First-principles data

At the HSE06 level, Bi on the In site in zincblende indium(III) phosphide (uncharged) (remark: from a small supercell, whose images affect the defect strongly) shows a distance between Bi and its 4 nearest P neighbours of 2.74 angstrom and a Bi–P stretching force constant for the 4 nearest P neighbors of 4.8 eV/Å².